Calculated properties

Task: estimate the GW (G0W0 from r2SCAN) result for rock-salt aluminium nitride.
Answer: calculated energy gap 6.7 eV
In experiments on AlN (P63mc), the band gap is 6.0 eV (direct).